PBEsol run on Si₅C (#119), (100)-oriented surface, hydrogen-terminated film, 3.6 Å thick finished: distance between the film's outermost nuclei other than H = 2.797 Å, shortest distance between two atoms other than H = 1.899 Å
RPBE run on Sr₂RuNbO₆ (#87), (100)-oriented surface, film 11.1 angstroms in thickness (remark: doubtful: it includes the strain energy of another functional's geometry) finished: surface energy = 1.10 J/m2
PBE run on TiB (#62), (001)-oriented surface, film 6.8 angstroms in thickness finished: work function = 3.32 eV
PBE run on Fe₂As (#129), (001)-oriented surface, film 11.6 angstroms in thickness finished: net magnetic moment = 1.08 μB/atom
HSE06@PBE run on H2CdO2 (P-3m1) finished: computed smallest direct gap = 3.633 eV
PBEsol run on MnSe (#166) finished: largest spin moment on one atom = 3.979 μB
SCAN run on Ga₂AlPAs₂ (#44), (010)-oriented surface, film 8.0 angstroms in thickness finished: ionization energy = 5.38 eV
PBEsol run on In₅GaAs₃Sb₃ (#6), neutral As_Sb (site 1 of 3), relative to the pure elements, supercell of 24 atoms finished: formation energy = -0.27 eV
PBE run on ZrTiSi₂ (#31), (100)-oriented surface, film 7.5 angstroms in thickness finished: surface energy = 1.82 J/m2
PBE run on TiN (#194), (101̄0)-oriented surface, film 7.6 angstroms in thickness (remark: doubtful: it includes the strain energy of another functional's geometry) finished: surface energy = 2.16 J/m2
r2SCAN run on MgCd₃O₄ (#38), (010)-oriented surface, film 4.3 angstroms in thickness finished: work function = 5.34 eV
LAK run on GeSi₃ (#187), P_Si (site 3 of 3), x_P = 16.7% (remark: doubtful) finished: net spin moment of the cell = 0.171 μB, largest spin moment on one atom = 0.033 μB
PBE run on WAs2 (C2/m), (110) surface, 12.4 Å film finished: computed band gap = 0.00 eV
PET-MAD-S 1.6 (machine-learned potential) run on Mg₂Zn₂HF₇ (#8) finished: volume = 11.0 Å³/atom
PBEsol run on NaMgAs (#129), S_As, 1 in every 8 substituted (remark: doubtful: it includes the strain energy of another functional's geometry) finished: substitution energy = -0.31 eV
PBEsol run on NbC, slab cut parallel to the (001) plane, slab thickness of about 11 Å finished: density of states within about 0.2 eV of the Fermi level = 0.371 states/eV per atom